OH-terminated amorphous SiO2 (4.1 OH nm⁻²), (cyclopentadienyl)tris(dimethylamido)hafnium adsorbed on a full inhibitor layer of butyltrihydroxysilane (bound by Si(nBu)(OH)3 + H* → SiC4H11O2* + H2O; 2.8 per nm²), 1.45 nm² supercell, gas pressure 10 Pa by transition-state theory on ωB97M-V//r2SCAN+rVV10 (remark: not checked against measurements; one patch of a glass that a learned potential made; the slab has a lower form; with estimated vibrations) -> lg θ_eq for molecular adsorption at 250 °C, with no reactions considered -5.2
sapphire (Al2O3), interstitial H complexed with a Cl dopant on an O site, charge 0, C1 symmetry, local vibrational mode: the 2nd highest of 3, a bend or wag of H across its bonds to Al and Al by PBEsol at r2SCAN's lattice -> ω_harm (80-site cell, 1 k-point) 1264 cm-1
perovskite SrTiO3 with 1 Si for Ti in 8 formula units, stress-free, space group R-3 by r2SCAN+rVV10 (remark: not checked against measurements) -> largest deviation of O from its ideal lattice site 0.11 angstrom
holes self-trapped as a peroxide in the +2 charge state in amorphous indium zinc oxide (In:Zn atomic ratio 2:1), on atoms within a few Å of an O site at the top of the valence band, originally bonded to Zn at 1.91 Å, Zn at 2.13 Å, In at 2.14 Å, In at 2.18 Å by HSE06 (remark: a learned potential made the glass; not checked against measurements, and a related check on crystals missed; a single hole may be bound too weakly; one site in one model; includes a lasting rearrangement of the glass) -> (2+/+) defect level below the bottom of the conduction band 0.52 eV, (2+/+) defect level above the top of the valence band 1.37 eV
OH-terminated m-HfO2(-111) (terminal OH: 2.3 nm⁻², bridging OH: 2.3 nm⁻²), C atom (in C3H9HfNO; bonded to 3 H and N) of the adsorbed product of the step (O)2Hf(NEtMe)2* + H2O → (O)2Hf(NEtMe)(OH)* + HNEtMe (earlier: Hf(NEtMe)4 binds at O-H and loses NEtMe as HNEtMe, then the grafted group loses NEtMe as HNEtMe to another O-H), surface coverage 0.76 nm⁻² by HSE06 ΔSCF on r2SCAN+rVV10 geometries (remark: its lab check passed, but had no case like this; the product may have lower forms) -> carbon 1s ionisation energy referred to the adsorbate-free surface's vacuum level after calibration against a single measured line 290.64 eV
3C-SiC (F-43m), Ti on C's site, charge +2, Ti relaxed off the site, like an interstitial beside a vacancy, no free-carrier scattering, 1e20 defects/cm³ by HSE06 (partly with r2SCAN force constants) + T-matrix and Boltzmann transport (remark: the same calculation in r2SCAN missed its lab check on dopants that give free carriers; the defect's scattering is probably a little low; may not be converged in the phonon mesh; from a small supercell, whose images affect the defect strongly) -> lattice contribution to the thermal conductivity at 200 K 281 W m⁻¹ K⁻¹, lattice contribution to the thermal conductivity at 400 K 154 W m⁻¹ K⁻¹, lattice contribution to the thermal conductivity at 600 K 112 W m⁻¹ K⁻¹
amorphous gallium-zinc oxide (1:5 Ga:Zn), H atom (neighbours Ga at 1.61 Å (which has 3 O), Zn at 1.96 Å (4 O); nearest O at 2.46 and 2.60 Å) at interstitial H (charge -1; as H on metal; nearest metals Ga at 1.6 Å, Zn at 2.0 Å, Zn at 2.8 Å, Zn at 2.9 Å and Zn at 3.1 Å) by HSE06 on r2SCAN geometries (remark: such values missed their lab check, which had only other elements; a learned potential made the glass; usually not the lowest form at this charge; includes a lasting rearrangement of the glass) -> quadrupolar coupling C_Q(²H) 0.076 MHz, EFG asymmetry parameter η 0.08
Mo + Mo system (two neutral atoms in free space), lowest state found, E(AB) − E(A) − E(B) by scalar-relativistic CCSD(T) (remark: not checked against measurements; less sure, as one determinant describes the pair poorly) -> pair potential V(r) at r = 1.6 Å 1.164 eV, pair potential V(r) at r = 1.8 Å -2.791 eV
S-decorated O vacancy near the interface of amorphous HfO2 on amorphous In2O3, distance from interface 1 into the amorphous HfO2: 2.0 Å by TASK (remark: one site in one model; shallow levels aren't counted; includes a wider rearrangement of the stack) -> stable defect charge at E_F − E_V = 0, with E_V that of a-In2O3 4 e, defect charge state with the Fermi level at the conduction band edge of amorphous In2O3 0.00 e
bilayer of α-In2Se3 (fourfold side down) on α-In2Se3 (fourfold side up) with its upper layer shifted 1/6 of the cell's long diagonal from AcBbA AbBcA stacking, at +4% biaxial strain, sites lettered from the bottom, anions in capitals, AcBbA BcCaB is at 1/3 by r2SCAN+rVV10 (remark: not checked against measurements) -> relative stacking energy ΔE (reference: AcBbA BcCaB) 67.81 meV per unit cell, spacing of the atomic planes bounding the van der Waals gap 3.380 angstrom, ΔV (top vacuum − bottom vacuum) 1.4 mV
wurtzite AlN doped with 33.3% Gd on the cation sites, (0001) film, biaxial strain ε = -3%, one quasi-random cation arrangement in an Al32Gd16N48 cell by PBEsol (remark: the same calculation in r2SCAN+rVV10 missed its lab check) -> high-frequency dielectric constant perpendicular to the c axis 6.02, ε_∞,∥ 6.05
hydroxylated anatase TiO2(001) at a terminal OH coverage of 4.7 nm⁻², Ti atom (in C9H21O3Ti; bonded to 3 O, and to 2 O of the surface) of the adsorbed product of the step O-H* + Ti(OiPr)4 → O-Ti(OiPr)3* + iPrOH, surface coverage 0.78 nm⁻² by PBEsol ΔSCF on r2SCAN+rVV10 geometries (remark: not checked against measurements; the real surface's full reconstruction is left out; the product may have lower forms; less sure for a transition metal in a compound) -> core-level Ti 2p3/2 binding-energy shift (relative to Ti bonded to 4 O in gaseous Ti(OiPr)4) 0.18 eV